| crystal | system | functional | remark | average of the three principal values of the ¹⁹⁵Pt hyperfine tensor [MHz] |
|---|---|---|---|---|
| rutile (titanium dioxide) | Pt-on-Ti substitution, charge +1, spin 1/2, about C1 symmetry, nucleus: Pt with 6 O at 1.90 to 1.99 Å, part of the defect, 1.9 Å from the atom with the most spin | DFT-HSE06 | transition-metal guests' couplings missed their lab check; much of the isotropic part may be the PAW potential's error; the orbital term is left out, and may be large | -532 |
| baddeleyite (zirconia) | Pt-on-Zr substitution, charge +1, spin 1/2, about C1 symmetry, nucleus: Pt with 6 O at 1.93 to 2.10 Å, part of the defect, 1.93 Å from the atom with the most spin | r2SCAN on HSE06 geometries | transition-metal guests' couplings missed their lab check; much of the isotropic part may be the PAW potential's error; the orbital term is left out, and may be large; in a test radical the isotropic part was over 25% off the all-electron value | -447 |